{"compound": "SrAuIn2Ge", "space_group": "I4mm, No. 107", "system": "+1% uniaxial strain along [110], other dimensions held", "method": "r2SCAN", "average nearest-neighbour interatomic distance [Å]": 2.818, "minimum first-shell distance around Au [Å]": 2.524, "longest Au bond length in the first coordination shell [Å]": 2.805}
{"compound": "AlAu2Cu9", "space_group": "P-3m1", "method": "PBEsol", "remark": "without LO-TO splitting", "maximum zone-center phonon frequency (no LO-TO splitting) [1/cm]": 298}